First-principles data

Within r2SCAN+rVV10, a bilayer of H-MoSeTe (Te-Mo-Se from the bottom) on H-MoSeTe (Se-Mo-Te from the bottom) in AbA CbC stacking (stacking listed bottom to top, anions in uppercase) (remark: not checked against measurements) is found to have a VBM at K relative to the vacuum level above of -5.753 eV, a layer-projected weight of the valence band maximum (VBM) on layer 1 from the bottom of 50 %, a layer-projected weight of the valence band maximum (VBM) on layer 2 from the bottom of 50 %, an E_C(K) − E_vac,top of -4.381 eV, a layer-projected weight of the conduction band minimum (CBM) on layer 1 from the bottom of 50 % and a layer-projected weight of the conduction band minimum (CBM) on layer 2 from the bottom of 50 %.